Computed values

[GGA-PBEsol] TlCO2H (Pnna), (001) facet, 8.7 Å thick film: ionization potential = 6.18 eV
[GGA-PBEsol] K2HgTe2 (C2/m), (010) facet, 10.6 Å thick film: ionization potential = 4.66 eV
[HSE] FeSb2O6, (100) film, roughly 9 Å in thickness, outermost O sites occupied by S: ionization potential = 5.63 eV
[GGA-PBEsol] InGa3AlP5 (Cm), (010) surface, 7.8 Å film: ionization potential = 5.44 eV
[HSE12] SrSnS2 (Pmn21), (010) facet, 11.8 Å thick film: ionization potential = 3.02 eV
[GGA-PBEsol] BaGdO3 (R-3c), (10-10) facet, 7.1 Å thick film: ionization potential = 4.85 eV
[HSE] Pb2Sn2S3Se (R-3m), (10-10) surface, 3.6 Å film: ionization potential = 4.66 eV
[r2SCAN+D3(BJ)] HfSTe (P3m1), sheet, 1L: ionization potential = 4.82 eV
[optB88-vdW] YAgSe2 (P212121), (001) facet, 20.4 Å thick film: ionization potential = 6.03 eV
[GGA-PBEsol] MgCd2S2Te (P3m1), (11-20) facet, 4.2 Å thick film: ionization potential = 5.96 eV
[AM05] TlTaSe3 (Pnma), (001) facet, 14.7 Å thick film: ionization potential = 5.06 eV
[HSE] Ge4SSe3, Ga substituting for Ge (site 3 of 4) in a sheet, 1 in 16: ionization potential = 4.35 eV
[GGA-PBEsol] orthorhombic YAlO3, (001) facet, 5.2 Å thick film: ionization potential = 5.65 eV
[HSE] PbSeO4 (P21/c), (001) surface, 7.0 Å film: ionization potential = 8.47 eV
[WC] GaSF, neutral S vacancy in a sheet, 48-atom simulation cell (remark: doubtful): ionization potential = 6.47 eV
[r²SCAN] CsHgFCl2 (P21/m), (010) facet, 11.2 Å thick film: ionization potential = 6.50 eV